triclinic AgSbP2S6 (P-1) by r²SCAN+rVV10 → Ag a-axis RMS displacement at 298 K 0.149 Å, r.m.s. amplitude of vibration of silver parallel to the b axis at 298 K 0.184 Å, square root of the c-axis mean-square displacement (MSD) of Ag at 298 K 0.328 Å, Sb a-axis RMS displacement at 298 K 0.116 Å, r.m.s. amplitude of vibration of antimony parallel to the b axis at 298 K 0.130 Å, square root of the c-axis mean-square displacement (MSD) of Sb at 298 K 0.141 Å
CuC4N2H4Cl2 (C2/m), at 300 K by r²SCAN+rVV10 → phonon frequency at 50% of cumulative κ_lat (grain size 100 nm) 63 cm⁻¹, phonon frequency at 90% of cumulative κ_lat (grain size 100 nm) 236 cm⁻¹
orthorhombic GaSbO4 (Cmmm) by r2SCAN → specific heat capacity at constant volume c_V (T = 298 K) 0.421 J g⁻¹ K⁻¹
tetragonal HfZr2Ni4Bi2Sb2 (I-42m) by r2SCAN → square root of the c-axis mean-square displacement (MSD) of Bi at 298 K 0.080 Å, Bi RMS displacement ⊥ c at 298 K 0.064 Å, square root of the c-axis mean-square displacement (MSD) of Sb at 298 K 0.063 Å, Sb RMS displacement ⊥ c at 298 K 0.077 Å